Task: estimate the r2SCAN+D4 result for Li6NBr2F (space group Fm-3m).
Answer: formation energy per atom -1.45 eV/atom

Task: estimate the r2SCAN+rVV10 result for Cs2PdSe2 (space group Ibam, orthorhombic).
Answer: formation energy per atom -0.86 eV/atom

Task: estimate the HSE06 hybrid DFT result for LiCu3S2 (space group R3m).
Answer: formation energy per atom -0.56 eV/atom

Task: estimate the r2SCAN meta-GGA result for SrZnSi (space group P63/mmc).
Answer: formation energy per atom -0.52 eV/atom

Q: What does r2SCAN+rVV10 give for RbYS2 (space group R-3m, rhombohedral)?
A: The formation energy per atom is -2.18 eV/atom.

Q: What does r2SCAN meta-GGA give for CsCo2TaSe6 (space group Cm, monoclinic) (spin polarisation off)?
A: The formation energy per atom is -0.73 eV/atom.

Task: estimate the r2SCAN+rVV10 result for MgAlTe2Br (space group P3m1, trigonal).
Answer: formation energy per atom -0.94 eV/atom

Task: estimate the r2SCAN+rVV10 result for CsBr4Cl (space group P2_1/m, monoclinic).
Answer: formation energy per atom -0.80 eV/atom

Task: estimate the r2SCAN+rVV10 result for CuInSnTe4 (space group I-4, tetragonal).
Answer: formation energy per atom -0.26 eV/atom

Task: estimate the r2SCAN+rVV10 result for K2Ni3As3 (space group P-6m2, hexagonal).
Answer: formation energy per atom -0.40 eV/atom

Task: estimate the r2SCAN meta-GGA result for Ti2CuBe16 (space group R3m, rhombohedral).
Answer: formation energy per atom -0.21 eV/atom

Q: What does r2SCAN+rVV10 give for CaBi2Te4 (space group R-3m, rhombohedral)?
A: The formation energy per atom is -0.72 eV/atom.

Task: estimate the r2SCAN meta-GGA result for KNaSb2S4 (space group P1).
Answer: formation energy per atom -0.82 eV/atom

Q: What does r2SCAN meta-GGA give for NaBa2BrO6 (space group Fm-3m, cubic)?
A: The formation energy per atom is -1.56 eV/atom.

Task: estimate the r2SCAN meta-GGA result for LiTc2B2 (space group P4/mbm).
Answer: formation energy per atom -0.41 eV/atom

Task: estimate the r2SCAN+rVV10 result for Ca2NbO3N (space group Pca2_1, orthorhombic).
Answer: formation energy per atom -2.77 eV/atom